When the Ir(Ge) defect in tetragonal germanium dioxide (charge +1, spin 1, about D2h symmetry, nucleus: Ge with 6 O at 1.87 to 1.95 Å, 3.47 Å from the atom with the most spin, mean of 4 alike) is calculated with DD-PBE0 on HSE06 geometries, the ⁷³Ge quadrupolar coupling constant is 19.3 MHz and the net unpaired spin inside the atomic Voronoi polyhedron is -0.001 electrons.